Computed values

H₂S adsorbate on the unpassivated Ta-terminated θ-TaN(0001) surface, molecularly adsorbed at 1.12 per nm² by RPBE (remark: the surface is metastable, as it has a lower form; at best metastable, as a reacted form is lower in r2SCAN+rVV10) → d_min(S_ads-Ta_surf) 2.50 angstrom